First-principles data

r²SCAN run on monoclinic BaGa4O7 in C2/c finished: electronic permittivity by r2SCAN = 3.15
r²SCAN run on LiCuIn2Te4 in I-4 finished: electronic permittivity by r2SCAN = 8.72
r²SCAN run on orthorhombic Mg2CdZnSe4 in Pmn2_1 finished: electronic permittivity by r2SCAN = 5.16
r²SCAN run on Ge2Se3 in P21/c finished: electronic permittivity by r2SCAN = 7.40
r²SCAN run on monoclinic Ba2Sn3S8 in C2/m finished: electronic permittivity by r2SCAN = 5.63
r²SCAN run on trigonal AgAuSc2O4 in P-3m1 finished: electronic permittivity by r2SCAN = 6.01
r²SCAN run on Sr2SeBr2 in P-3m1 finished: electronic permittivity by r2SCAN = 3.49
r²SCAN run on elpasolite Cs2NaYBr6 finished: electronic permittivity by r2SCAN = 2.98
r²SCAN run on orthorhombic MgCd3S4 in Pmn2_1 finished: electronic permittivity by r2SCAN = 4.89
r²SCAN run on orthorhombic Tl2SeS in Fmmm finished: electronic permittivity by r2SCAN = 9.02
r²SCAN run on monoclinic La2Te4O11 in C2/c finished: electronic permittivity by r2SCAN = 4.24
r²SCAN run on orthorhombic Al4CO4 in Cmc2_1 finished: electronic permittivity by r2SCAN = 3.14
r²SCAN run on rhombohedral MgHgTe2 in R3m finished: electronic permittivity by r2SCAN = 8.54
r²SCAN run on stannite Cu2CdGeS4 finished: electronic permittivity by r2SCAN = 8.14
r²SCAN run on AgHg2GaS4 in I-42m finished: electronic permittivity by r2SCAN = 7.91
r²SCAN run on orthorhombic Y2HfO5 in Cmcm finished: electronic permittivity by r2SCAN = 3.57
r²SCAN run on monoclinic CaSbF5 in Cc finished: electronic permittivity by r2SCAN = 2.35
r²SCAN run on SrSCl in Cmce finished: electronic permittivity by r2SCAN = 3.69
r²SCAN run on hexagonal ScGaO3 in P6_3cm finished: electronic permittivity by r2SCAN = 4.17
r²SCAN run on monoclinic AgBiO2 in P2_1/m finished: electronic permittivity by r2SCAN = 5.90
r²SCAN run on pyrargyrite (Ag3SbS3) finished: electronic permittivity by r2SCAN = 8.50
r²SCAN run on defect chalcopyrite HgGa2S4 finished: electronic permittivity by r2SCAN = 6.06
r²SCAN run on tetragonal Zn4Se3S in I-42m finished: electronic permittivity by r2SCAN = 6.16
r²SCAN run on tetragonal ZnBeSi2N4 in I-4 finished: electronic permittivity by r2SCAN = 4.61